Simulation summary

Compound & Symmetry & Method & Net moment [μB per atom] \\
\hline
CaZn₂ & Imma & r²SCAN & 0.0 \\